PBEsol ΔSCF on r²SCAN+rVV10 geometries predicts that a surface W atom (bonded to H and 10 W, and to C of the adsorbate; level with the adsorbate-free surface's top heavy atom; one of 2 alike) beside the adsorbed product of the step NMe2* → NMe* + CH3* (earlier: NMe2 is adsorbed alone) on W(110) (clean surface) (coverage 0.88 per nm²) (remark: its lab check passed, but had no case like this; the product may have lower forms) has a core-level W 4f7/2 binding energy (from the Fermi level, calibrated to one measured line) of 31.24 eV and a core-level W 4f7/2 binding-energy shift (relative to the substrate's own line) of -0.15 eV.